Computed values

Within GW (G0W0@PBE), InAlN2 (space group P3m1) is found to have a calculated smallest direct gap of 1.676 eV. Experiment gives Al0.5In0.5N (alloy, wurtzite, P63mc) an optical gap of 2.56 eV (film, sputtered on sapphire, degenerate n-type 10^20-10^21 cm-3, Burstein-Moss shifted).
Within HSE06@PBE, Hf2ZrSe6 (space group P-3m1) (+1.6% biaxial strain in the (0001) plane) is found to have a calculated smallest direct gap of 1.927 eV.